Computed values

Ba2LuTaO6 (Fm-3m) / r2SCAN+U / volume 14.7 Å³ per atom
Pd₅CdP (P4/mmm) / r2SCAN / spin polarisation of the current, negative for the minority spin 0.00 % / lowest plasma frequency of any direction 4.42 eV / highest plasma frequency of any direction 4.78 eV / resistivity times mean free path 16.0 10⁻¹⁶ Ω m² / resistivity times mean free path, along the best axis 13.1 10⁻¹⁶ Ω m² / resistivity times mean free path, along the worst axis 17.9 10⁻¹⁶ Ω m²